DFT results

Calculations on a bilayer of ZrSSe (S-Zr-Se from the bottom) on GaSe in AbbA CaB stacking (sites lettered from the bottom, anions in capitals, strained to a common lattice) with rev-vdW-DF2 (remark: not checked against measurements; sensitive to the choice of valence shells) yield a total energy with respect to AbbA BcA stacking of 15.33 meV per unit cell and a distance from the top atomic plane of the lower layer to the bottom atomic plane of the upper layer of 3.137 Å.